DFT results

compound; symmetry; case; theory; result
monoclinic Rb5KF6; C2/m, #12; -; hybrid DFT (HSE06); "theoretical minimum direct band gap 7.74 eV; theoretical energy gap including spin-orbit interaction 7.71 eV"
tetragonal Sr2Ni3PtSn4; P-4m2, #115; Mössbauer signal from 119Sn nuclei; DFT (r2SCAN); ⟨δ⟩ relative to CaSnO3 or SnO2 1.78 mm/s